Calculated properties

formula  space group  case  method  remark  result
CoSi  P2<sub>1</sub>3, No. 198  freestanding 0.76-nm-thick (111)-oriented thin film, 12-layer film with dissimilar terminations: Co on top, cut 0.71 Å above the Si layer below it, 3 O/nm² adsorbed as an ordered layer on the top surface  PBEsol on rescaled r²SCAN geometries  functionals differ widely on its moments; another spin state competes  largest atomic magnetic moment 0.29 μB; lowest atomic magnetic moment (negative if opposed to the largest) -0.12 μB; net sum of the atomic magnetic moments (per 25-atom cell) 1.53 μB
BN  F-43m, No. 216  mode I cleavage on (100), cleavage between adjacent B and N planes spaced 0.90 Å apart  DFT-r2SCAN  -  largest atomic magnetic moment (at a rigid opening of 0.8 Å) 0.22 μB; largest atomic magnetic moment (at a rigid opening of 1.05 Å) 0.33 μB; largest atomic magnetic moment (at a rigid opening of 1.4 Å) 0.25 μB; largest atomic magnetic moment (at a rigid opening of 1.9 Å) 0.33 μB; largest atomic magnetic moment (at a rigid opening of 2.6 Å) 0.25 μB; largest atomic magnetic moment (at a rigid opening of 3.6 Å) 0.24 μB
NbAs  I4<sub>1</sub>md, No. 109  freestanding 1.81-nm-thick (112)-oriented thin film, Nb-terminated upper face, dissimilar lower face, 16 atomic layers  PBEsol on rescaled r²SCAN geometries  functionals differ widely on its moments  largest atomic magnetic moment 0.12 μB; lowest atomic magnetic moment (negative if opposed to the largest) -0.01 μB; net sum of the atomic magnetic moments (per 32-atom cell) 0.22 μB
Nb  Im-3m  free-standing 1.54 nm diameter [110] nanowire, 48 atoms per repeat  PBEsol on rescaled r²SCAN geometries  functionals differ widely on its moments; its moments gain little, and may vanish with more k-points  largest atomic magnetic moment 0.00 μB
TaN  P-6m2, No. 187  freestanding 3.03-nm-thick (0001)-oriented thin film, 21 atomic planes, top and bottom surfaces terminated by tantalum  PBEsol on rescaled r²SCAN geometries  functionals differ widely on its moments  largest atomic magnetic moment 0.00 μB
TiAl  P4/mmm, No. 123  isolated [001] wire in vacuum, 1.27 nm in diameter,, Al<sub>16</sub>Ti<sub>16</sub> repeat unit of 32 atoms, indices of the 4-atom cell  PBEsol on rescaled r²SCAN geometries  -  largest atomic magnetic moment 0.96 μB; lowest atomic magnetic moment (negative if opposed to the largest) -0.16 μB; net sum of the atomic magnetic moments (per 32-atom cell) 5.34 μB
ZrN  Fm-3m, No. 225  freestanding 1.13-nm-thick (110)-oriented thin film, 7-atomic-layer-thick film  PBEsol on rescaled r²SCAN geometries  -  largest atomic magnetic moment 0.13 μB; lowest atomic magnetic moment (negative if opposed to the largest) -0.01 μB; net sum of the atomic magnetic moments (per 14-atom cell) 0.28 μB
HfN  Fm-3m  free-standing 0.61 nm diameter [111] nanowire, 20 atoms per repeat, as Hf10N10  PBEsol on rescaled r²SCAN geometries  partly reconstructed from the ideal cut; another spin state competes  largest atomic magnetic moment 0.17 μB; lowest atomic magnetic moment (negative if opposed to the largest) -0.07 μB; net sum of the atomic magnetic moments (per 20-atom cell) 0.80 μB
ScAl  Pm-3m, No. 221  freestanding 0.49-nm-thick (111)-oriented thin film, 5 atomic planes, top and bottom surfaces terminated by aluminum  RPBE on rescaled r²SCAN geometries  partly reconstructed from the ideal cut; functionals differ widely on its moments  largest atomic magnetic moment 0.00 μB
WC  P-6m2, No. 187  isolated [0001] wire in vacuum, 1.59 nm in diameter,, wire stoichiometry W<sub>27</sub>C<sub>27</sub>, 54 atoms in the 1D unit cell  PBEsol on rescaled r²SCAN geometries  functionals differ widely on its moments  largest atomic magnetic moment 0.00 μB
Cu  Fm-3m, No. 225  (111) cleavage through a layer of substitutional Mn on Cu sites, manganese sheet concentration 6.03/nm², equivalent to 1 in every 3 primitive planar cells, neutral supercell, split at an interlayer distance of 2.06 Å  DFT-r2SCAN  -  largest atomic magnetic moment (at a rigid opening of 2.2 Å) 3.89 μB; largest atomic magnetic moment (rigidly separated, far apart) 3.90 μB
W<sub>2</sub>N  I4<sub>1</sub>/amd, No. 141  freestanding 0.21-nm-thick (100)-oriented thin film, number of atomic layers N = 1  RPBE on rescaled r²SCAN geometries  -  largest atomic magnetic moment 1.38 μB; lowest atomic magnetic moment (negative if opposed to the largest) -1.38 μB; net sum of the atomic magnetic moments (per 6-atom cell) 0.00 μB
Co  Fm-3m, No. 225  isolated [110] wire in vacuum, 0.87 nm in diameter,, 14 atoms/cell  r²SCAN on rescaled PBEsol geometries  a lower magnetic state may have been missed  largest atomic magnetic moment 1.98 μB; lowest atomic magnetic moment (negative if opposed to the largest) 1.85 μB; net sum of the atomic magnetic moments (per 14-atom cell) 26.70 μB
TiSi2  Fddd  free-standing 2.98 nm thick (001) film, with a the shortest axis and c the longest, 14 atomic layers, with 5.1 N atoms/nm² adsorbed in an ordered layer on the top face  RPBE on rescaled r²SCAN geometries  functionals differ widely on its moments  largest atomic magnetic moment 0.00 μB
Rh  Fm-3m, No. 225  (111) cleavage through a layer of substitutional Ni on Rh sites, nickel sheet concentration 4.0/nm², equivalent to 1 in every 4 primitive planar cells, neutral supercell, split at an interlayer distance of 2.19 Å  DFT-r2SCAN  r2SCAN probably overstates the clean faces' magnetism  largest atomic magnetic moment (at a rigid opening of 0.25 Å) 1.13 μB; largest atomic magnetic moment (at a rigid opening of 0.45 Å) 1.14 μB; largest atomic magnetic moment (at a rigid opening of 0.65 Å) 1.14 μB; largest atomic magnetic moment (at a rigid opening of 0.9 Å) 1.15 μB; largest atomic magnetic moment (at a rigid opening of 1.4 Å) 1.15 μB; largest atomic magnetic moment (at a rigid opening of 2.2 Å) 1.14 μB